Calculated properties

cubic HfMo₂O₈ in P2₁3 by DFT (r2SCAN) -> net magnetization 0.0 μB/atom
monoclinic Mg₃HgS₂Cl₄ in C2/m by hybrid DFT (HSE06) -> cell volume per atom 26 Å3/atom
cubic SiTe₂ in I-43m by DFT (r2SCAN) -> heat of formation -0.1 eV/atom
rhombohedral SrNbF₆ in R-3m by DFT (r2SCAN) (remark: the magnetic order is undecided) -> net magnetization 0.1 μB/atom